Crystal	Symmetry	System	Method	Remark	Result
strontium hafnium sulfide (SrHfS$_3$)	Pnma	-	G0W0@r2SCAN	-	electrons' onset of fast impact ionisation by G0W0 7.07 eV; calculated band gap by G0W0, as the ionisation rates use it 1.65 eV; holes' onset of fast impact ionisation by G0W0 4.7 eV; lifetime of electrons 15 eV above the conduction bottom by G0W0 0.65 fs
Li2AgGa2	R-3m	(10-11) surface	r²SCAN	-	work function 3.34 eV
Nd6TaO12	P-1	-	r²SCAN	4f levels left out	calculated band gap 0.71 eV
ZrSe$_5$	Cmcm	-	vdW-DF3-opt2	-	volume 25.9 Å³ per atom
tetragonal LaC2	I4/mmm	-	r²SCAN	-	phonon-limited resistivity at 300 K along the best direction in r2SCAN, with any correction for spin-orbit coupling 11.52 μΩ cm
ordered Hg$_{0.25}$Zn$_{0.75}$Te	I$\bar{4}$2m	pair: Hg Zn	a learned potential	-	cost of the cheapest exchange of two atoms by a learned potential, in cells that it relaxed and DFT didn't 0.02 eV; height of the lowest other order in the smallest cells, or in any if it lies clearly below the crystal, by a learned potential, in cells that it relaxed and DFT didn't 2 meV per atom
Co$_2$Fe	P4/mmm	-	r2SCAN, Reuss's bound at 300 K	-	Reuss bulk modulus at 300 K by r2SCAN 192.8 GPa
AgLaCa$_2$F$_8$	I4/mmm	temperature: 300	Boltzmann equation in the hybrid HSE06	-	mean lattice thermal conductivity at 300 K by the Boltzmann equation in HSE06 2.15 W/(m K); lattice thermal conductivity in its worst direction at 300 K by the Boltzmann equation in HSE06 2.13 W/(m K); ratio of the best direction's lattice thermal conductivity to the worst's at 300 K by the Boltzmann equation in HSE06 1.01; mean width of the phonons, as a share of their frequency, at 300 K by the Boltzmann equation in HSE06 6.80 %; share of the lattice thermal conductivity that is tunnelling between modes at 300 K by the Boltzmann equation in HSE06 24.00 %